At the DFT (PBEsol) level, orthorhombic ordered HgSe0.5Te0.5 in I2_12_12_1, orthorhombic shows an energy relative to the P-4m2 order with 33% unlike pairs of -2.076 meV/atom. According to HSE06 hybrid DFT, tetragonal Pu2SOF2 in P-4m2, tetragonal (ordered, space group P-4m2, 67% unlike pairs) (remark: doubtful: it includes the strain energy of another functional's geometry) has an energy relative to the P-4m2 order with 33% unlike pairs of -117.8 meV/atom.